First-principles data

The (100) surface of BaCaSb (P4/nmm) (9.9 Å film) was studied in r²SCAN, where its ⟨dNN⟩ equals 3.267 angstrom and its shortest interatomic distance equals 3.101 angstrom.
Within GAM, the point defect Te_{i}⁰ in Mo3ReS6Te2 (Pmm2, no. 25) (relative to the pure elements, supercell of 24 atoms) (remark: doubtful: it includes the strain energy of another functional's geometry) is found to have a ΔEf of 3.48 eV.
ordered Cs0.5K0.5ZnSb0.25P0.75 (Cm, no. 8) was studied in AM05, where its theoretical energy band gap equals 0.15 eV.
The point defect N_{O} (next to 2 Sb) in Ba3AlSb2O9 (P-3m1, no. 164) (site fraction 1/18) was studied in r²SCAN, where its a-axis length equals 5.725 angstrom, its c-axis length equals 7.021 angstrom, its mean dopant-site bond length (CN = 2) equals 1.988 angstrom and its change in cell volume per atom equals -1.496 %.
A (110)-oriented surface of BiAsSe (Pnma, no. 62) (5.2 Å thick film) was studied in GGA-PBEsol, where its CBM depth below vacuum equals 3.68 eV.
A (001)-oriented surface of NiCu3 (Pmmn, no. 59) (12.9 Å thick film) was studied in HSE (remark: doubtful), where its DOS within ~0.2 eV of EF equals 0.273 states/eV per atom.
A neutral Li vacancy in NaLiTa2S4 (P-3m1) (72-atom cell) was studied in DD-RSH-CAM, where its theoretical widest DOS gap near the Fermi level EF equals 0.829 eV and its maximum local spin moment equals 0.036 μB.
Sn3GeO8 (Cm) was studied in r2SCANh, where its theoretical widest DOS gap near the Fermi level EF equals 3.555 eV and its theoretical occupied-unoccupied gap equals 3.555 eV.
Within HSE12, the (11-20) surface of VNbCSn (P-6m2) (7.9 Å film) is found to have a work function Φ of 3.89 eV.
Within r2SCAN-L, Hf2PtAu (P21/m) (remark: doubtful: it includes the strain energy of another functional's geometry) is found to have a formation enthalpy of -0.78 eV/atom.
Within SCAN+rVV10, Ti6C3S2 (C2/m, no. 12) is found to have a theoretical energy band gap of 0.00 eV.
SrNbO3 (Pnma, no. 62) was studied in r2SCAN+D3(BJ)-ATM, where its formation enthalpy equals -3.13 eV/atom.
Within r2SCAN+SOC, Zr2Nb2BiSb (Cmcm, no. 63) is found to have a DOS within ~0.4 eV of EF of 0.513 states/eV per atom and a ΔE_mix vs. I4/mmm ZrNbSb and I4/mmm ZrNbBi of 5.89 meV atom⁻¹.
Within rMS-RPBEl, a (10-10)-oriented surface of La6AlSb2 (P-62m, no. 189) (14.7 Å thick film) (remark: doubtful: it includes the strain energy of another functional's geometry) is found to have a surface energy of 0.72 J m-2.
Within HSEsol, the (11-20) surface of CaZn (R-3m) (6.5 Å film) is found to have a work function Φ of 3.20 eV.
The point defect Si_{Bi} in Ti3Bi (Pm-3n, no. 223) (site fraction 1/8) was studied in SCAN, where its DOS within ~0.4 eV of EF equals 1.318 states/eV per atom.
Within HSE, the point defect N_{C}⁰ in Hf4CN3 (C2/m, no. 12) (calculated in a cell of 48 atoms) is found to have a DOS within ~0.4 eV of EF of 0.227 states/eV per atom.
The point defect S_{Na}⁰ in Na2NbVS4 (P-6m2, no. 187) (relative to the pure elements, supercell of 32 atoms) was studied in PET-OMat-S (machine-learned potential), where its ΔEf equals 1.88 eV.
Zn12Si5GeO24 (P1, no. 1) was studied in r²SCAN, where its mass per unit volume equals 4.353 g/cm³, its ⟨dNN⟩ equals 1.735 angstrom, its a-axis length equals 8.656 angstrom, its cell length b equals 8.656 angstrom, its c-axis length equals 8.656 angstrom and its average nearest-neighbor distance around Si (CN = 4) equals 1.635 angstrom.
Cd4ZnS4Te (R3m) was studied in HSE, where its theoretical energy band gap equals 0.56 eV.
The point defect Ti_{Sb} in stephanite (Ag5SbS4) (site fraction 1/4) was studied in LDA (remark: doubtful), where its theoretical widest DOS gap near the Fermi level EF equals 0.247 eV. In experiments on undoped Ag5SbS4 (stephanite, Cmc21), the band gap is 1.6 eV.
Within r²SCAN, a (110)-oriented surface of W2MoGe3Si3 (I4mm, no. 107) (6.9 Å thick film) is found to have a DOS within ~0.2 eV of EF of 0.653 states/eV per atom.
Within LDA, the (11-20) surface of LiGeBiTe3 (P3m1) (8.5 Å film) is found to have a valence band maximum below the vacuum level of 4.82 eV.
Within r²SCAN, Pd6In3Sn5 (Cm, no. 8) is found to have a DOS within ~0.4 eV of EF of 0.352 states/eV per atom and a ΔE_mix vs. C2/m Pd3In4 and C2/m Pd3Sn4 of -17.29 meV atom⁻¹.